{"formula": "Ga2NpF6", "sg": "P-3m1", "xc": "r2SCAN+rVV10", "remark": "has imaginary modes", "most negative vibrational frequency of the lattice [cm⁻¹]": -37, "phonon cut-off frequency ν_max [cm⁻¹]": 543, "maximum longitudinal phonon frequency at the Gamma point [cm⁻¹]": 542}
{"formula": "beta-Sr2SiO4", "sg": "P21/c", "case": "at 600 K", "xc": "r2SCAN", "lattice component of thermal conductivity (κl) [W/(m·K)]": 1.2, "κL (isotopically pure) [W/(m·K)]": 1.2, "lattice thermal conductivity at a grain size of 100 nm [W/(m·K)]": 1.1, "lattice contribution to the thermal diffusivity [mm²/s]": 0.45, "constant-volume volumetric heat capacity ρc_v [MJ/(m³ K)]": 2.69, "heat-capacity-weighted anharmonic linewidth-to-frequency ratio in percent": 7.1}